## GeSi5 [P2/m], Al substituting for Ge, 1 in 4
DFT (r2SCAN) results
remark: doubtful
total spin magnetic moment of the cell: 0.330 μB
maximum spin magnetic moment on a single atom: 0.022 μB

## MgO₂Zn [No. 166], neutral Mg vacancy, biaxially strained by -1.6% in the (0001) plane ({111} in cubic notation), cell of 28 atoms, elemental reference states
MACE-MPA-0+D3(BJ) (machine-learned potential) results
ΔEf: 6.54 eV